DFT results

formula; symmetry; system; functional; result
Ba2MgInBi4; #8; -; r²SCAN; "density 7.26 g/cm^3; signed distance to the hull of all other phases (positive above) 58 meV atom⁻¹; cohesive energy of the solid 2.84 eV/atom; DOS at the Fermi level 0.26 per eV per atom"
LiPt2NbS6; #156; -; r2SCAN+rVV10; "density 6.25 g/cm^3; cohesive energy of the solid 4.71 eV/atom; DOS at the Fermi level 0.381 per eV per atom"
nitrosyl iodide; #62; -; r2SCAN+D4; "density 3.24 g/cm^3; signed distance to the hull of all other phases (positive above) 305 meV atom⁻¹"
Rb2Sn2O3; #166; -; r2SCAN+rVV10; "density 4.78 g/cm^3; signed distance to the hull of all other phases (positive above) -53 meV atom⁻¹; cohesive energy of the solid 4.07 eV/atom"
BaSr2(PO4)2; #166; -; r2SCAN+rVV10; "density 4.88 g/cm^3; cohesive energy of the solid 5.98 eV/atom"
K2CuAuBr6; #87; NSP calculation; r2SCAN+rVV10; "density 4.66 g/cm^3; cohesive energy of the solid 2.85 eV/atom"
MnCoGe; #186; -; r²SCAN; "density 8.05 g/cm^3; signed distance to the hull of all other phases (positive above) 66 meV atom⁻¹; cohesive energy of the solid 4.12 eV/atom; DOS at the Fermi level 0.35 per eV per atom"
TcO(SO4); C2/c; -; r²SCAN; "density 3.97 g/cm^3; signed distance to the hull of all other phases (positive above) 25 meV atom⁻¹; cohesive energy of the solid 4.76 eV/atom"